We ran hybrid DFT (HSE06) on LiBe<sub>2</sub>BO<sub>4</sub> in I-42m and found that its computed lowest direct bandgap is 8.71 eV.
We ran DFT (r2SCAN) on RbFeBr3 in I4/mmm and found that its saturation magnetic polarisation J<sub>s</sub> is 0.00 T.